Computed values

BaLa2Se3 (P-3m1), (10-10) face, slab thickness = 15.0 Å; HSE12; E_vac − EF: 3.36 eV